According to a calculation of the electrons' pair interaction (RPA screening on LDA's bands), gamma-TiAl (P4/mmm) has a Coulomb parameter μ of 0.38.